Computed values

In3Al2PSb4 (space group #5) by r2SCAN meta-GGA => mean distance from the P site to its 4 nearest neighbours 2.497 Å